Calculated properties

Fe$_2$NpSi$_2$ [I4/mmm, No. 139]; r2SCAN meta-GGA; ε$_1$ at 633 nm 0.40; imaginary permittivity ε″ at 633 nm 18
As$_2$Pt$_5$Sr [Immm, No. 71]; r2SCAN meta-GGA; average atomic basin volume of strontium from Bader analysis 17.1 Å³; average atomic basin volume of platinum from Bader analysis 19.6 Å³; average atomic basin volume of arsenic from Bader analysis 14.9 Å³